First-principles data

With PBEsol ΔSCF on r2SCAN+rVV10 geometries, we obtain for an S atom (bonded to H and C, and to Si of the surface) of intact adsorbed EtSH on bare (0001)-oriented β-Si3N4 surface (adsorbed at an areal density of 0.67/nm²) (remark: its lab check passed, but had no case like this; the surface is metastable, as it has a lower form; at best metastable, as a reacted form is lower) a S 2p3/2 binding energy (referenced to the vacuum level of the adsorbate-free surface, calibrated to one measured line) of 170.23 eV. Calculations on the reaction O-Zr(C5H5)(NMe2)2* + H → O-Zr(C5H5)(NMe2)* + HNMe2 (ligand's removal by a hydrogen atom; following O-H* + ZrCp(NMe2)3 → O-Zr(C5H5)(NMe2)2* + HNMe2; the grafted Zr is bonded to one O of the surface) on α-cristobalite SiO2(101) surface with a single-silanol density of 4.9 nm⁻² (1.63 nm² surface cell) with HSE06-D3(BJ)//r2SCAN+rVV10 (remark: not checked against measurements; the surface has already gained unpaired spins) yield an energy of adsorption before reaction, with negative values for bound states of -0.44 eV. Calculations on the reaction Hf* + 4 F* + 3 HBr(g) → Hf vacancy + HfFBr3(g) + 3 HF(g) at a top Hf atom (originally bonded to 6 F) on amorphous HfF4 (1.39 nm² cell) with ωB97M-V//r2SCAN+rVV10 (remark: r2SCAN+rVV10 missed its lab check on which materials etch; one site of one small amorphous model) yield an energy change of the overall reaction per etched atom of 3.62 eV. With binary-encounter-Bethe (BEB) theory on Hartree-Fock orbitals with an ωB97M-V threshold, we obtain for gaseous CuCl(NH2) (name: amidochlorocopper) (remark: not checked against measurements; its ionization threshold is unsure; Hartree-Fock's electronic state may differ from DFT's) a total cross section for ionization by electron impact at 10 eV of 0.0174 Å², a total cross section for ionization by electron impact at 12 eV of 0.588 Å², a total cross section for ionization by electron impact at 15 eV of 1.57 Å², a total cross section for ionization by electron impact at 20 eV of 3.14 Å², a total cross section for ionization by electron impact at 30 eV of 5.49 Å² and a total cross section for ionization by electron impact at 50 eV of 7.74 Å².